{"formula": "bare Rh(111)", "case": "surface Rh atom (bonded to H and 9 Rh, and to Cl of the adsorbate; 0.1 Å above the adsorbate-free surface's top heavy atom) beside the adsorbed product of the step SiH2Cl* → SiH2* + Cl* (earlier: SiH2Cl2 dissociates at its bond to Cl), coverage 1.01 per nm²", "xc": "PBEsol ΔSCF on r²SCAN+rVV10 geometries", "remark": "its lab check passed, but had no case like this; the product may have lower forms", "BE(Rh 3d5/2) relative to the Fermi edge with single-line experimental calibration [eV]": 306.87, "Rh 3d5/2 chemical shift referenced to the substrate's own Rh 3d5/2 line [eV]": -0.35}